Computed values

According to LAK on r²SCAN geometries, an O atom (bonded to 1 In, 1 Ga and 1 Zn; 3.33 Å from the defect) at an O vacancy holding two H (charge 0; as two H on metals; the missing O was bonded to 1 In, 1 Ga and 1 Zn; nearest metals Zn at 2.6 Å, In at 2.6 Å, Ga at 2.7 Å, Zn at 2.9 Å and Zn at 3.2 Å) in amorphous InGaZnO4 of low density (5.53 g/cm³) (remark: such values missed their lab check; a learned potential made the glass) has a ¹⁷O NMR quadrupolar coupling parameter C_Q of 4.99 MHz.